DFT results

BaSO4 in Pnma | MS2 | C33 104 GPa | C44 5.2 GPa | C66 21.8 GPa
hcp cadmium | HSE06+D3 | C33 67.8 GPa | C44 30.6 GPa | C66 51.3 GPa [expt.: C33 = 51.3 GPa (hexagonal, single crystal, 293 K, isothermal), C44 = 18.5 GPa (hcp, single crystal), C66 = 36.5 GPa (hexagonal, single crystal)]
HgIn2Te4 in I-42m | AM05 | C33 32.5 GPa | C44 16.3 GPa | C66 23.2 GPa [expt.: C33 = 44.7 GPa (defect stannite, single crystal, ultrasonic pulse superposition), C44 = 21.4 GPa (defect stannite, single crystal, 77 K, ultrasonic), C66 = 24.1 GPa (defect stannite, single crystal, 77 K or room temperature, ultrasonic pulse superposition)]
beta-HfB2O5 | optB88-vdW | C33 438 GPa | C44 150 GPa | C66 130 GPa
CuMnO2 in C2/m | BEEF-vdW | C33 311 GPa | C44 28.9 GPa | C66 36.4 GPa
cubic BaTiO3 in Pm-3m | revTPSS | C33 312 GPa | C44 127 GPa | C66 127 GPa [expt.: C44 = 119 GPa (cubic)]
A15 V3Ge | r²SCAN+D3 | C33 318 GPa | C44 63.1 GPa | C66 63.1 GPa [expt.: C44 = 70 GPa (A15)]
nickel orthosilicate spinel | PBE+D3 (remark: D3 may have made this false) | C33 348 GPa | C44 85.2 GPa | C66 85.2 GPa [expt.: C44 = 106 GPa (spinel, single crystal, 298 K)]
karrooite (magnesium dititanate) in Cmcm | vdW-DF2 | C33 228 GPa | C44 67.8 GPa | C66 53.0 GPa
delta-aluminum oxyhydroxide in Pmn21 | r²SCAN+D3 | C33 377 GPa | C44 180 GPa | C66 136 GPa
barium zinc fluoride in Cmc21 | MS2 | C33 76.6 GPa | C44 18.4 GPa | C66 28.6 GPa
aluminate sodalite WAl6Ca4O16 in I-43m | HSE06+D3 (remark: D3 may have made this false) | C33 117 GPa | C44 56.8 GPa | C66 56.8 GPa